Task: estimate the transition-state theory on rev-vdW-DF2//r2SCAN+rVV10 result for the reaction Ta(NtBu)(NMe2)3 → C10H26N4Ta* + H* (by C-H scission; Ta(NtBu)(NMe2)3 = (tert-butylimido)tris(dimethylamido)tantalum) at a full inhibitor layer of aniline (bound by aniline → C6H6N* + ½ H2; 5.4 per nm²) on Cu (111), bare (surface cell area 1.48 nm², p = 10 Pa) (remark: not checked against measurements; a surface atom is drawn up, over an unknown barrier; from a constrained structure, not a true saddle; with estimated vibrations).
Answer: log10 of the rate constant from the adsorbed state in s⁻¹ at 250 °C -17.5